DFT results

Crystal, Theory, Remark, Inverse interface capacitance with relaxed ions [m²/F], Added equivalent oxide thickness with relaxed ions [Å]
hexagonal BN(0001)/cubic CoSi₂(111) interface, r²SCAN+rVV10, an idealized interface; this method failed its lab check, 2.9, 1.0
cubic BaZrO₃(110)/cubic NiAl(110) interface, r²SCAN+rVV10, it rests on a soft mode; an idealized interface; this method failed its lab check, 1.5, 0.5
trigonal Ca(OH)₂(0001)/MoTe₂ monolayer interface, r²SCAN+rVV10, an idealized interface; this method failed its lab check, 6.8, 2.4
tetragonal LaOBr(001)/cubic Ta(110) interface, r²SCAN+rVV10, an idealized interface; this method failed its lab check, -1.2, -0.4
cubic BaF₂(111)/cubic Ta(110) interface, r²SCAN+rVV10, an idealized interface; this method failed its lab check, -1.4, -0.5
orthorhombic Si₂N₂O(100)/cubic Al(111) interface, r²SCAN+rVV10, an idealized interface; this method failed its lab check, -1.1, -0.4
tetragonal ZrSiO₄(110)/cubic TaN(100) interface, r²SCAN+rVV10, an idealized interface; this method failed its lab check, -1.2, -0.4
monoclinic HfZrO₄(001)/cubic NbN(100) interface, r²SCAN+rVV10, an idealized interface; this method failed its lab check, -0.1, 0.0